Computed values

DFT (r2SCAN) run on Ca3Ag2Zn (Cmmm), (100) surface, 10.2 Å film (remark: doubtful) finished: density of states N(E) averaged over approximately E_F ± 0.2 eV = 0.785 states/eV per atom
rVV10 run on MoVS3Te (P-6m2), Re replacing Mo (Re_Mo) (next to 6 S), sublattice concentration 1/6 finished: density of states N(E) averaged over approximately E_F ± 0.4 eV = 0.471 states/eV per atom, electron spin polarization in an energy window around E_F = -22.59 %, total magnetization of the cell = 4.066 Bohr magnetons, largest local magnetic moment (spin contribution) = 0.631 Bohr magnetons